Calculated properties

AlNi7 [#10]; r2SCAN; E_form: -0.15 eV per atom
Al3GaMn [#74]; PBEsol; E_form: -0.14 eV per atom
BaHMgP [#129]; r2SCAN; E_form: -0.97 eV per atom
SeTe [#12], ε_biax = +2% in the (001) plane, all other strains zero; r2SCAN+rVV10; DOS within ~0.2 eV of EF: 0.301 states/eV per atom; avg. Fermi velocity vF: 7.632 10⁵ m/s
AlRh2W [#123], (100)-plane biaxial strain: +2%; PET-OMat-S (machine-learned potential); E_strained − E_unstrained: 16.49 meV atom⁻¹; direction-averaged in-plane stress σip (positive for tension): 8.964 GPa
Bi2SbSe4 [#74]; GFN1-xTB (tight binding) (remark: doubtful: it relaxed to a cell whose proportions differ from the given one's by over 8%); arithmetic mean of the Voigt and Reuss shear moduli: 20.57 GPa; polycrystalline Young's modulus (Hill): 56.04 GPa; νH: 0.362; polycrystalline longitudinal elastic wave velocity vl: 3.498 km/s; speed of sound (shear waves, polycrystal): 1.624 km/s; ΘD (elastic): 183.8 K
C4H16B5NO11 [#1], (001)-plane biaxial strain: +0.75%; HSE12 (remark: doubtful); direction-averaged hole mass mh (harmonic mean): 7.678 m_0
Ir2Ni6PdRu3 [#25]; r2SCAN; DOS within ~0.4 eV of EF: 1.468 states/eV per atom
Pd15Pt [#187]; SevenNet-l3i5 (machine-learned potential); bulk modulus K: 169 GPa
manganese aluminium boride MAB phase [#65]; r2SCAN+rVV10; magnetic moment: 0.19 μB/atom
As2GaIn3NP [#8]; r2SCAN; E_form: -0.26 eV per atom
CoCu [#164]; PBEsol; elastic tensor component C13: 108.3 GPa; elastic tensor component C33: 353.8 GPa; elastic tensor component C44: 66.38 GPa; largest local magnetic moment (spin contribution): 1.634 Bohr magnetons; magnetocrystalline anisotropy K per atom (K > 0 for an easy axis): 0.027 meV atom⁻¹; magnetocrystalline anisotropy constant K (K > 0 for an easy axis): 0.400 MJ/m³
C4CrTiV2 [#160]; SevenNet-l3i5 (machine-learned potential) (remark: without LO-TO splitting); highest phonon wavenumber at q = 0 (without LO–TO splitting): 746 cm-1
F6In2Ti [#12]; OFR2; E_form: -2.66 eV per atom
Mg2S3Sc2Te2 [#164]; HSE12; computed VBM–CBM gap: 2.68 eV
CuCdGe2As4 [I-4], -1.2% biaxial strain in the (001) plane; r2SCAN; cell volume per atom: 23.0 A^3/atom
W3TaS2Se4Te2 [P3m1]; r2SCAN; DOS within ~0.4 eV of EF: 0.277 states/eV per atom
CuNi [#221]; PET-OMat-S (machine-learned potential); cell volume per atom: 11.2 A^3/atom
GeMn4SiV2 [#123]; r2SCAN; elastic tensor component C33: 461.3 GPa; elastic tensor component C44: 120.8 GPa; νH: 0.283; polycrystalline longitudinal elastic wave velocity vl: 7.436 km/s; speed of sound (shear waves, polycrystal): 4.090 km/s; ΘD (elastic): 602.4 K
NiAuCo3In [P-6m2]; TM; magnetic moment: 0.88 μB/atom
Au2In2Sn [#156]; PBEsol; E_form: -0.06 eV per atom
Lu3SSe2 [#71]; PET-MAD-S 1.6 (machine-learned potential); cell volume per atom: 21.3 A^3/atom
AlCaInNi2 [#119]; HSEsol; DOS within ~0.2 eV of EF: 0.422 states/eV per atom
cubic gallium mononitride, +0.8% strain applied along the [110] axis; mTASK; effective mass of electrons: 0.17 m_0; vs measured: unstrained GaN (zincblende, F-43m): electron mass 0.15 m_e (band edge)